| formula | symmetry | system | method | remark | result |
|---|---|---|---|---|---|
| Ir substituting for one Cu atom at a depth of 2.5 Å in Cu(110) | - | - | BEEF-vdW on rescaled rev-vdW-DF2 geometries | the same calculation in rev-vdW-DF2 missed its lab check on pure metals | substitution energy E_sub (Ir on the Cu site, elemental solid reference states) 0.42 eV; segregation energy relative to the equivalent site 3.7 Å below the surface (negative if this site is favored) 0.23 eV |
| otherwise adsorbate-free GaAs(110) slab with an applied in-plane strain of −1.5% | - | reaction CH3* + H* → CH4(g) (recombinative desorption) at two bonded surface atoms (Ga-CH3 and As-H), cell cross-section 1.31 nm² parallel to the surface | HSE06-D3(BJ)//r2SCAN+rVV10 | not checked against measurements | ΔE to the non-interacting products (reaction energy) -0.12 eV; surface reaction energy excluding product desorption -0.34 eV; product desorption energy 0.22 eV |
| Al1 Cu3 | Pmmn | freestanding 1.26-nm-thick (100)-oriented thin film, with the a axis shorter than b, 6 atomic layers, 300 K, current along [001], by projection on atomic spheres | r2SCAN meta-GGA | - | fraction of the ballistic conductance carried by layer 1 from the top (Al/Cu) 17.9 %; fraction of the ballistic conductance carried by layer 2 from the top (Al/Cu) 16.7 %; fraction of the ballistic conductance carried by layer 3 from the top (Al/Cu) 15.5 % |
| Ti at the Σ5 (001) twist grain boundary in fcc Ir | - | substituting for Ir, 2.71 solute atoms per nm² | PBEsol+SOC + Landauer transport | the same calculation in r2SCAN missed its lab check on pure metals' clean boundaries; may not be converged | increase in resistance-area product over the clean boundary 0.151 fΩ m²; ASR (area-specific resistance) 0.763 fΩ m²; mean electron reflection probability 59.5 %; Landauer conductance divided by cross-sectional area 0.7796 ×10¹⁵ S/m² |
| NbB₂ (niobium diboride) | P6/mmm | yttrium diffusion via vacancies, substitutional on the Nb site, paired with V_Nb | PBEsol on r2SCAN geometries | the same calculation in r2SCAN missed its lab check | activation energy of diffusion at a fixed vacancy concentration 6.30 eV |
| MgO | Fm-3m | Au migration by the interstitial mechanism, path: the lowest for long-range travel, charge +1 | r2SCAN meta-GGA | not checked against measurements | lowest eigenvalue of the saddle-point elastic dipole tensor relative to the orientation-averaged ground state (positive for lattice expansion) -3.0 eV; middle eigenvalue of ΔP = P_saddle − ⟨P_ground state⟩, with ⟨ ⟩ the average over orientations (positive for lattice expansion) 1.0 eV; largest eigenvalue of ΔP_ij = P_ij(saddle) − ⟨P_ij(ground state)⟩ averaged over orientations (positive for lattice expansion) 3.4 eV |
| regular Hf-O bond near the interface of HfO₂ on Si(001) | - | 1.7 Å into the amorphous HfO2 from interface 1, the upper (001) face of Si against HfO2, total charge 0, reaction: among the atoms of Hf-O + H2O, a step that breaks Si-O, Hf-O and O-H and forms Si-O, Si-O and O-H | HSE06 hybrid DFT | one path at one site in one model; a more direct path may be much lower; more than one step, with one saddle converged; not checked against measurements | forward energy barrier 1.51 eV |
| VN (vanadium nitride) | Fm3̄m | sheared along [112̄] on (111), cell otherwise free to relax | r2SCAN meta-GGA | in r2SCAN the structure is unstable, or nearly so, even before it's strained | elastic strain energy per atom at a shear strain of 1.4% 1.0 meV atom⁻¹; elastic strain energy per atom at a shear strain of 3.5% 6.4 meV atom⁻¹; elastic strain energy per atom at a shear strain of 7% 24.7 meV atom⁻¹; elastic strain energy per atom at a shear strain of 10.5% 51.6 meV atom⁻¹; elastic strain energy per atom at a shear strain of 14% 82.6 meV atom⁻¹; elastic strain energy per atom at a shear strain of 17.5% 119.3 meV atom⁻¹ |